DFT results

Within transition-state theory on ωB97M-V//r2SCAN+rVV10, the reaction O-H* + Ru(EtCp)2 → O-Ru(EtCp)* + EtCpH (Ru(EtCp)2 = bis(ethylcyclopentadienyl)ruthenium) at a full inhibitor layer of pivalic acid (bound by tBuCOOH + OH* → C5H9O2* + H2O; 0.7 per nm²) on methylated a-SiO₂ slab modeling SiOCH, bearing 2.8 Si-CH₃ groups and 1.4 OH groups per nm² (10 Pa gas pressure, 1.45 nm² cell) (remark: not checked against measurements; one patch of a glass that a learned potential made; the slab may have a lower form; with estimated vibrations) is found to have a log10 of the net rate per site in s⁻¹, ignoring competing reactions (150 °C) of -24.6, a log10 of the net rate per site in s⁻¹, ignoring competing reactions (250 °C) of -20.1 and a log10 of the net rate per site in s⁻¹, ignoring competing reactions (350 °C) of -17.0.
An O atom (bonded to 2 In and 2 Zn; 3.93 Å from the defect) at interstitial H (charge +1; as a hydroxyl; nearest metals Zn at 2.5 Å, In at 2.6 Å, In at 2.6 Å, In at 2.7 Å and Ga at 2.9 Å) in amorphous InGaZnO₄ with a low mass density of 5.53 g cm⁻³ was studied in r²SCAN (remark: such values missed their lab check; a learned potential made the glass), where its quadrupole coupling C_Q of ¹⁷O equals -1.75 MHz and its field-gradient asymmetry η equals 0.82.
The reaction [CH3O3S]* + Ru(EtCp)2 → EtCp* + [CH3O3S]Ru(EtCp)* (Ru(EtCp)2 = bis(ethylcyclopentadienyl)ruthenium) at a full inhibitor layer of methanesulfonic acid (bound by MeSO3H → CH3SO3* + ½ H2; 5.7 per nm²) on clean (0001) surface of ruthenium (10 Pa gas pressure, 1.57 nm² cell) was studied in transition-state theory on rev-vdW-DF2//r2SCAN+rVV10 (remark: not checked against measurements; a surface atom is drawn up, over an unknown barrier; an inhibitor lifts off the surface, over an unknown barrier; from a constrained structure, not a true saddle; includes a rearrangement of the surface; its electronic state is in doubt; with estimated vibrations), where its log10 of the rate constant of the reaction from the adsorbed state in s⁻¹ (250 °C) equals -57.4.
The reaction Si-H* + RuCp2 → Si-Ru(C5H5)* + CpH (RuCp2 = bis(cyclopentadienyl)ruthenium) on H/4H-SiC(0001) (one H on every first-layer Si) (0.98 nm² surface unit cell) was studied in ωB97M-V//r2SCAN+rVV10 (remark: not checked against measurements; on the hexagonally stacked one of this polytype's two terraces), where its reaction energy (from the separated reactants to the separated products) equals 1.70 eV.
The reaction Hf(NMe2)4 → C8H23HfN4* + H* (by C-H scission; Hf(NMe2)4 = tetrakis(dimethylamido)hafnium) on clean (110) surface of molybdenum (10 Pa gas pressure, 1.12 nm² cell) was studied in transition-state theory on r2SCAN+rVV10 (remark: this method missed its lab check on sticking probabilities), where its Arrhenius activation energy of the reaction from the adsorbed state (250 °C) equals 0.35 eV, its log10 of the prefactor of the reaction from the adsorbed state in s⁻¹ (250 °C) equals 13.2, its log10 of the rate constant of the reaction from the adsorbed state in s⁻¹ (250 °C) equals 9.8, its log10 of the reverse rate constant in s⁻¹ (250 °C) equals 1.1 and its log10 of the reaction probability per collision (250 °C) equals 0.0.
LaRh2Ge2 [I4/mmm] (r2SCAN structure) was studied in HSE06 + Boltzmann transport with a constant mean free path (remark: not checked against measurements), where its transverse orbital magnetoresistance Δρ/ρ (averaged over three axes, with field times mean free path at 100 T nm) equals 0.54 %, its transverse orbital magnetoresistance Δρ/ρ (averaged over three axes, with field times mean free path at 1000 T nm) equals 16 %, its longitudinal orbital magnetoresistance Δρ/ρ (averaged over three axes, with field times mean free path at 100 T nm) equals 0.21 % and its longitudinal orbital magnetoresistance Δρ/ρ (averaged over three axes, with field times mean free path at 1000 T nm) equals 11 %.
Within ωB97M-V//PBE0-D3(BJ), the gas-phase reaction Al(dmap)I2 → Al(CH3NCH2CH(CH3)O)I2 + CH3 (dmap: 1-dimethylamino-2-propoxide) (remark: not checked against measurements) is found to have a reaction enthalpy at 298 K of 330.3 kJ/mol.
Within r2SCAN+rVV10, a free-standing ZrO₂ slab (parent phase: cubic Fm-3m, orientation: (100), cation layers: 8) (bare slab, symmetry preserved) (remark: not checked against measurements; keeps its phase only while its symmetry is held; the k-mesh can miss a band edge) is found to have an electron affinity (from the bulk band edge, mean of both faces) of 4.06 eV.
Vanadium on a lattice site in Si (minimum-energy configuration at every charge state) was studied in DD-r2SCAN (remark: the spin is unsure), where its relaxation volume (charge 0) equals 5.7 Å³, its slope of the formation energy with tensile biaxial strain in the (001) plane (charge 0, minimum over orientations) equals -61 meV/%, its slope of the formation energy with tensile biaxial strain in the (001) plane (charge 0, maximum over orientations) equals -13 meV/%, its slope of the formation energy with tensile strain under uniaxial stress along [110] (charge 0, minimum over orientations) equals -28 meV/% and its slope of the formation energy with tensile strain under uniaxial stress along [110] (charge 0, maximum over orientations) equals -6 meV/%.
Within rev-vdW-DF2, Cu(C₂H₅)* → Cu(C₂H₄)* + H* on the Al-terminated θ-CuAl₂(001) surface (remark: this method missed its lab check; the barrier may be too low, as DFT didn't follow the whole path) is found to have an activation barrier from the adsorbed reactant of 0.83 eV.
β-Ga2O3 (C2/m) with Ge on 8.33% of the Ga sites (3.2×10²¹ cm⁻³) (periodic array of neutral dopants, site beside 4 O, at the undoped r2SCAN lattice, site symmetry m, no spin-orbit coupling) was studied in LAK on r2SCAN geometries (remark: not checked against measurements; another form is close in energy, and other methods may prefer it), where its band velocity relative to the undoped band's (corrected for the array's band folding, at the Fermi surface) equals 1.04, its spectral weight kept by the unfolded band (at the Fermi surface) equals 82 %, its share of the band on Ge (at the Fermi surface) equals 15 % and its share of the band on the replaced atom before doping (at the Fermi surface) equals 3.8 %.
Within G0W0 from r2SCAN + r2SCAN relaxation energies, a substitutional boron impurity at the oxygen site in rutile GeO₂ [P4₂/mnm] (remark: a charge may not be stable; the host's gap may be too narrow; the carriers probably lie mostly on the host's atoms; not converged with the cell's size; not checked against measurements) is found to have a transition level above valence band (+3/+2) of 3.18 eV and a transition level above valence band (+2/+1) of 3.05 eV.
a (111) SrTiO₃/SrSnO₃ perovskite SL (3/1 cation-plane sequence, zero-stress C2/m monodomain, pseudocubic convention a ≤ b ≤ c, fixed-strain response at 0 K) was studied in LDA (remark: the same calculation in r2SCAN+rVV10 missed its lab check; its symmetry isn't settled; omits the quantum motion that keeps real SrTiO3 non-polar), where its mean static permittivity equals 85.2, its static permittivity normal to the layers equals 49.6, its static permittivity along a equals 75.2, its static permittivity along b equals 90.3 and its static permittivity along c equals 90.3.
Within r²SCAN, an O atom (of a hydroxyl; neighbours In at 2.07 Å (which has 5 O), Zn at 2.15 Å (4 O); H at 0.976 Å; 0.98 Å from the defect) at an O vacancy holding two H (charge +2; as one H on metal and a hydroxyl; the missing O was bonded to 2 In and 2 Zn; nearest metals Zn at 1.9 Å, In at 2.2 Å, In at 2.2 Å, Zn at 2.6 Å and Zn at 3.5 Å) in amorphous InGaZnO_x (In/Ga/Zn molar ratio 2/1/1) (remark: such values missed their lab check; a learned potential made the glass) is found to have a quadrupole coupling C_Q of ¹⁷O of -5.67 MHz and a field-gradient asymmetry η of 0.84.
An O atom (bonded to 1 In, 2 Ga and 1 Zn at 1.85 to 2.44 Å) in amorphous InGaZnO_x (In/Ga/Zn molar ratio 1/2/1) (quenched structure 1, no defects) was studied in r²SCAN (remark: such values missed their lab check; a learned potential made the glass; the sign means little, as η is near 1), where its quadrupole coupling C_Q of ¹⁷O equals -3.27 MHz and its field-gradient asymmetry η equals 0.95.
CH₃CH(CH₂)CH₃ ligand loss from Al(CH₃CH(CH₂)CH₃)Br₂* to give AlBr₂* and CH₃CH(CH₂)CH₃* on aluminum-terminated γ-TiAl(110) was studied in harmonic transition-state theory on optB88-vdW//rev-vdW-DF2 (remark: the same calculation in rev-vdW-DF2 missed its lab check on barriers; the saddle has no imaginary mode on a rigid slab), where its log10 of the forward rate constant in s⁻¹ (200 °C) equals 8.5, its log10 of the forward rate constant in s⁻¹ (300 °C) equals 9.1, its log10 of the forward rate constant in s⁻¹ (400 °C) equals 9.6, its log10 of the backward rate constant in s⁻¹ (300 °C, per site at unit coverages) equals 11.1 and its log10 of the reaction probability per collision from the gas (300 °C) equals 0.0.